Simulation summary

GGA-PBEsol gives monoclinic Mg3Hg2ZnTe6 in Cm (using the Cd3Hg2ZnTe6 cell parameters) a CBM effective mass of 0.09 m₀.
GGA-PBEsol gives half-Heusler ErNiSb in F-43m a near-Fermi-level density of states (DOS, window half-width ≈ 0.2 eV) of 2.609 states/eV per atom, a mean Fermi velocity ⟨vF⟩ of 0.533 10⁵ m/s, a degree of spin polarisation around EF of -92.55 % and a largest atomic spin magnetic moment of 2.658 μB.
r²SCAN gives monoclinic Ba2Au6MgTl5 in Pm an average volume per atom of 25.9 A^3/atom.
MVS predicts that tetragonal Mn2Co4AlGe in P4/mmm (ε_[001] = +3%, uniaxial) has a near-Fermi-level density of states (DOS, window half-width ≈ 0.2 eV) of 0.689 states/eV per atom, a degree of spin polarisation around EF of -30.70 % and a largest atomic spin magnetic moment of 3.269 μB.
r²SCAN predicts that rock-salt BaO in Fm-3m (+3% shear strain between [001] and [110]) (remark: doubtful) has a hole effective mass (harmonic mean over directions) of 1.014 m₀.
BEEF-vdW gives GdZn2Ge2 in I4/mmm (on the lattice of GdCu2Ge2) a magnetic moment of 1.38 μ_B/atom.
PBEsol+SOC predicts that hexagonal plutonium(III) hydride (PuH3) in P6_3/mmc has a near-Fermi-level density of states (DOS, window half-width ≈ 0.2 eV) of 1.341 states/eV per atom, a largest atomic spin magnetic moment of 4.407 μB and a largest orbital moment magnitude on any atom of 2.725 μB.
r²SCAN predicts that Sc2S2Te in Immm (+1.5% biaxial strain in the (001) plane) has a calculated Eg of 1.23 eV.